Computed values

Co diffusion in the Rh bulk was studied in DFT (r2SCAN) (remark: this method missed its lab check), where its E_a (diffusion, incl. any defect formation) equals 3.44 eV.